First-principles data

PBEsol ΔSCF on r2SCAN+rVV10 geometries gives a C atom (in C11H25HfN3; bonded to 3 H and N; 3.5 Å above the adsorbate-free surface's top heavy atom) of reacted HfCp(NMe2)3 (turned into C11H25HfN3 (with H2 from the slab, on O)) on (0001) surface of α-quartz (SiO$_2$) with 9.7 geminal silanol groups per nm² (at a coverage of 0.70/nm²) (remark: not checked against measurements; other products may be lower) a core-level C 1s binding-energy shift (relative to C bonded to 3 H and N in gaseous HfCp(NMe2)3) of 1.56 eV.

r2SCAN ΔSCF on r2SCAN+rVV10 geometries gives a C atom (bonded to 3 H and N; one of 8 alike) of intact adsorbed Hf(NMe2)4 on adsorbate-free Ru(0001) (at a coverage of 0.99/nm²) (remark: not checked against measurements) a core-level C 1s binding-energy shift (relative to C bonded to 3 H and N in gaseous Hf(NMe2)4, after adding the adsorbate-free surface's work function) of -0.29 eV, an initial-state part of the C 1s shift (relative to C bonded to 3 H and N in gaseous Hf(NMe2)4, after adding the adsorbate-free surface's work function) of 2.13 eV and a final-state (screening) part of the C 1s shift (relative to C bonded to 3 H and N in gaseous Hf(NMe2)4, after adding the adsorbate-free surface's work function) of -2.42 eV.

HSE06 ΔSCF on r2SCAN+rVV10 geometries gives a C atom (in CH3O2; bonded to 2 H and 2 O) of reacted HCOOH (turned into CH3O2 (with H from the slab, on Si)) on Si(100)-(2×1):H with H–Si–Si–H dimers (at a coverage of 0.85/nm²) (remark: not checked against measurements; other products may be lower) a core-level C 1s binding-energy shift (relative to C bonded to H and 2 O in gaseous HCOOH) of -3.28 eV.

r2SCAN ΔSCF on r2SCAN+rVV10 geometries gives a C atom (in C6H16NSi; bonded to H, 2 C and N; one of 2 alike) of reacted SiH3(NiPr2) (split into C6H16NSi (on Al and O) and H (on Al)) on clean α-Al$_2$O$_3$(0001) surface (at a coverage of 0.73/nm²) (remark: not checked against measurements; other products may be lower) a core-level C 1s binding-energy shift (relative to C bonded to H, N and 2 C in gaseous SiH3(NiPr2)) of -0.06 eV, an initial-state part of the C 1s shift (relative to C bonded to H, N and 2 C in gaseous SiH3(NiPr2)) of 0.88 eV and a final-state (screening) part of the C 1s shift (relative to C bonded to H, N and 2 C in gaseous SiH3(NiPr2)) of -0.94 eV.

PBEsol ΔSCF on r2SCAN+rVV10 geometries gives a C atom (in C6H16HfN2; bonded to 3 H and N; C-N 1.47 Å) of the adsorbed product of the step O-H* + O-Hf(NEtMe)3* → (O)2Hf(NEtMe)2* + HNEtMe (earlier: Hf(NEtMe)4 binds at O-H and loses NEtMe as HNEtMe) on hydroxylated ($\bar{1}$11) face of monoclinic-phase HfO$_2$ bearing 2.3 terminal and 2.3 bridging OH groups per square nanometer (at a coverage of 0.76/nm²) (remark: not checked against measurements; the product may have lower forms) a core-level C 1s binding-energy shift (relative to C bonded to 3 H and N in gaseous Hf(NEtMe)4) of -0.97 eV.